Compound  Space group  Case  Theory  Result
orthorhombic NbMoN2  Pmm2  tungsten atom occupying a niobium lattice site, 1 of 8 replaced  RPBE  DOS within ~0.4 eV of EF 0.418 states/eV per atom
orthorhombic CoPt2Ni (110) surface  Pmmm  8.7 Å thin film  DFT-PBE  avg. NN distance rNN 2.591 Å; vertical distance between the film's topmost and bottommost nuclei 6.538 Å; minimum nearest-neighbour distance 2.536 Å